Calculated properties

Formula & Space group & Case & Theory & Remark & Result \\
\hline
Zr2TaB6 (zirconium tantalum boride) & P6/mmm & - & SevenNet-0 (machine-learned potential) & - & bulk modulus 268 GPa \\
VZnBr4 (vanadium zinc bromide) & C2/m & - & rVV10 & not the ground state & enthalpy of formation -1.09 eV per atom \\
TiP2O6F2 & P-3 & - & r2SCAN+D3(BJ) & - & calculated lowest direct bandgap 3.675 eV \\
Mg6TiO8 & Fm-3m & -0.75% uniaxial strain along [001] & SevenNet-0 (machine-learned potential) & - & energy relative to the unstrained structure 0.271 meV per atom; stress along the uniaxial loading direction (positive for tension) -1.125 GPa \\
V4C3 (vanadium carbide) & C2/m & - & PET-MAD-S 1.6 (machine-learned potential) & - & enthalpy of formation -0.60 eV per atom \\
intermetallic Y3Au2Ga & P4/mmm & - & DFT (r2SCAN) & - & phonon-limited basal-plane resistivity at 300 K 37.69 uOhm cm; ρ_ph(300 K) along c 48.28 uOhm cm; total EPC strength λ 0.529; electron mean free path (EMFP) at 300 K 4.460 nm \\
intermetallic Be5Co & F-43m & - & DFT (PBEsol) & - & total EPC strength λ 0.405; electron mean free path (EMFP) at 300 K 6.031 nm \\
In2Ga2AlN5 & R3m & - & DFT (r2SCAN) & - & enthalpy of formation -0.52 eV per atom \\
MgPb3Sn2S6 (magnesium lead tin sulfide) & P3m1 & - & DFT (PBEsol) & - & enthalpy of formation -0.66 eV per atom \\
BaAuIn2Ge & I4mm & - & DFT (LDA) & - & calculated E_gap 0.00 eV \\
intermetallic MnNi7 & Fm-3m & - & hybrid DFT (HSE06) & - & density of states within about 0.2 eV of the Fermi energy 0.361 states/eV per atom; near-E_F spin polarization -31.30 %; max. atomic spin moment m_s 3.924 μ_B \\
MgCdZn4Se6 (magnesium cadmium zinc selenide) & Pmm2 & - & PET-OMat-S+D3(BJ) (machine-learned potential) & - & lowest Γ-point phonon frequency excluding acoustic modes (imaginary reported as negative) 34.60 cm^-1; κ_l,avg (300 K) 6.559 W/(m·K); isotopically pure lattice thermal conductivity κ_pure at 300 K, averaged over x, y and z 6.772 W/(m·K) \\
HgSnSe (mercury tin selenide) & Cmme & +1% biaxial strain parallel to (001) & rVV10 & - & atomic volume 29.0 Å³/atom \\
TlGa2Al3As6 (thallium gallium aluminum arsenide) & P3m1 & - & DFT (PBEsol) & - & elastic stiffness c44 27.50 GPa; ν_H 0.278; longitudinal sound velocity v_l (polycrystalline) 4.656 km/s; transverse sound velocity v_t of the polycrystalline aggregate 2.583 km/s; Debye characteristic temperature from elastic data 297.1 K \\
α-Co & P63/mmc & +3% [1-100]/[0001] shear strain & DFT (r2SCAN) & without LO-TO splitting & top zone-centre optical mode 127 cm^-1 \\
Pt & P63/mmc & - & LDA+SOC & - & lowest Γ-point phonon frequency excluding acoustic modes (imaginary reported as negative) 35.41 cm^-1 \\
YNi3Cu2 & P6/mmm & - & HISS & - & density of states within about 0.2 eV of the Fermi energy 0.368 states/eV per atom \\
NaAgO2 & C2/c & - & hybrid DFT (HSE06) & - & calculated E_gap 2.83 eV \\
YSbO4 & I41/a & - & DFT (PBEsol) & - & atomic volume 12.4 Å³/atom \\
intermetallic HfAuZn & P-6m2 & - & DFT (LDA) & - & atomic volume 16.5 Å³/atom \\
TaPd3 & Pmmn & - & EAM (force field) & - & lowest Γ-point phonon frequency excluding acoustic modes (imaginary reported as negative) 11.06 cm^-1 \\
intermetallic LaAgPt2Al2 & Cccm & - & PET-OMat-S (machine-learned potential) & - & atomic volume 19.1 Å³/atom \\
intermetallic InAlSn2 & P4/mmm & - & hybrid DFT (HSE06) & - & calculated E_gap 0.00 eV \\
Al2Si (aluminum silicide) & P4/nmm & - & vdW-DF3-opt1 & - & density of states within about 0.2 eV of the Fermi energy 0.406 states/eV per atom \\
PtWS2Se2 & C2/m & - & DFT (LDA) & - & density of states within about 0.4 eV of the Fermi energy 0.395 states/eV per atom \\
SrGaN & P4/nmm & -3% uniaxial strain along [100] & rev-vdW-DF2 & - & atomic volume 18.4 Å³/atom \\
Cs2TiSe3 (cesium titanium selenide) & Cmcm & under biaxial strain of +2% in the (010) plane, other dimensions fixed & hybrid DFT (HSE06) & - & calculated lowest direct bandgap 2.027 eV; energy relative to the unstrained structure 4.235 meV per atom; mean biaxial stress (tension positive) 0.910 GPa \\
Y2Co2RhGe (yttrium cobalt rhodium germanide) & C2/m & - & DFT (r2SCAN) & - & volumetric mass density 8.032 g/cc; average nearest-neighbor distance 2.606 Å; unit cell dimension a 8.281 Å; lattice parameter b 5.270 Å; c-axis length 5.171 Å; cell angle beta (conventional cell) 120.3 degrees \\
RbRhTe2 & P-3m1 & - & TASK & - & calculated E_gap 1.11 eV \\
Ge3C & R3m & - & PET-OMat-S (machine-learned potential) & - & elastic stiffness c44 50.53 GPa; ν_H 0.259; empirically predicted hardness H_V 7.076 GPa; longitudinal sound velocity v_l (polycrystalline) 5.159 km/s; transverse sound velocity v_t of the polycrystalline aggregate 2.942 km/s; Debye characteristic temperature from elastic data 374.0 K \\
LuAl2N3 & Imm2 & - & AM05 & - & atomic volume 12.2 Å³/atom \\
Zr3O2S & P63/mmc & lattice parameters set to Zr3C2S values & revTPSS & - & density of states within about 0.4 eV of the Fermi energy 0.563 states/eV per atom \\